First-principles data

gaseous WHCl2⁻, quintet, anion of: dichlorohydridotungsten / ωB97X-D3(BJ) / harmonic wavenumber (mode 1 of 6 in ascending order) 65 cm-1 / harmonic wavenumber (mode 2 of 6 in ascending order) 176 cm-1 / harmonic wavenumber (mode 3 of 6 in ascending order) 290 cm-1 / harmonic wavenumber (mode 4 of 6 in ascending order) 302 cm-1 / harmonic wavenumber (mode 5 of 6 in ascending order) 323 cm-1 / harmonic wavenumber (mode 6 of 6 in ascending order) 1861 cm-1
hydroxylated m-HfO<sub>2</sub>(-111) (2.3 terminal OH and 2.3 μ-OH per nm²), band of the bend of OH bonded to two Hf (the higher in wavenumber of 2 such; 2 modes per cell) at the reacting site before the step O-H* + Hf(OMe)4 → O-Hf(OMe)3* + MeOH, 1.3 nm² surface cell / DFT-PBEsol (remark: such values missed their lab check in r2SCAN+rVV10) / harmonic wavenumber (intensity-weighted mean) 1139 cm-1